Within r2SCAN, PbSi5 (Fmm2) is found to have a lattice constant a of 3.978 Å, a lattice constant b of 9.623 Å, a lattice constant c of 30.25 Å, a density of 3.989 g/cm³, a mean distance to the nearest neighbour of 2.407 Å and a shortest distance from Si to its first shell of neighbours of 2.355 Å.

W4Ru5Al (P4/mmm) was studied in PET-OMat-S (machine-learned potential), where its volume equals 14.7 Å³ per atom.

Within HSE06+D3, C18H8S4 (P2_1/c) is found to have a computed band gap of 2.65 eV.

TiRuPd2Si5 (P3m1) was studied in PET-OMat-S (machine-learned potential), where its elastic constant C44 equals 40.04 GPa, its Poisson's ratio (Hill average) equals 0.399, its longitudinal speed of sound in a polycrystal equals 5.728 km/s, its transverse speed of sound in a polycrystal equals 2.347 km/s and its elastic Debye temperature equals 313.3 K.

Within r2SCAN, La2RhPt3Ge4 (P-4m2) (on the lattice of La2RhPt3Si4) (remark: doubtful) is found to have a density of states within about 0.2 eV of the Fermi level of 0.530 states/eV per atom.

Within r2SCAN, Ni3AuZn (C2/c) is found to have a density of 11.82 g/cm³, a mean distance to the nearest neighbour of 2.534 Å, a lattice constant a of 4.433 Å, a lattice constant b of 13.08 Å, a lattice constant c of 4.454 Å and a β of the conventional cell of 107.4 °.

Pt2Ga5 (R-3m) was studied in PBEsol (remark: without LO-TO splitting), where its top optical phonon equals 249 cm⁻¹.

Within PET-OMat-S (machine-learned potential), CaScAl6 (P4/mmm) is found to have a lowest optical phonon at the zone centre (negative if imaginary) of 149.8 cm⁻¹.